Simulation summary

According to DFT-PBEsol, LuCu2In (space group Fm-3m) (on the lattice of LuAu2In) has a ρ(300 K) of 27.0 μΩ·cm.

According to DFT-PBEsol, MgHfIrZn (space group F-43m, cubic) (lattice fixed to that of MgTiIrZn) has a ρ(300 K) of 26.0 μΩ·cm.

According to DFT-PBEsol, NiSbSe (space group Pmn2_1, orthorhombic) (lattice fixed to that of CuSbSe) has a ρ(300 K) of 26.3 μΩ·cm.

According to DFT-PBEsol, YCu4Al (space group F-43m) (on the lattice of ScCu4Al) (remark: doubtful) has a ρ(300 K) of 38.5 μΩ·cm.

According to DFT-PBEsol, Nb3Mo3AlSn (space group R3, rhombohedral) (remark: doubtful) has a ρ(300 K) of 139.5 μΩ·cm.

According to DFT-PBEsol, Zr3Hf2AlC2 (space group P3m1, trigonal) has a ρ(300 K) of 40.6 μΩ·cm.

According to DFT-r2SCAN, SrPdAg4 (space group F-43m, cubic) has a ρ(300 K) of 21.5 μΩ·cm.

According to DFT-PBEsol, Nb3W5 (space group I-4m2, tetragonal) has a ρ(300 K) of 4.5 μΩ·cm.

At the DFT-PBEsol level, SrPtZnAl2 (space group I4mm, tetragonal) shows a ρ(300 K) of 18.9 μΩ·cm.

At the DFT-PBEsol level, CaCdYZn (space group P4mm, tetragonal) shows a ρ(300 K) of 32.9 μΩ·cm.

According to DFT-PBEsol, NbMoSi2 (space group Imm2, orthorhombic) has a ρ(300 K) of 40.9 μΩ·cm.

At the DFT-r2SCAN level, Ti2VMo2 (space group R-3m, rhombohedral) shows a ρ(300 K) of 56.0 μΩ·cm.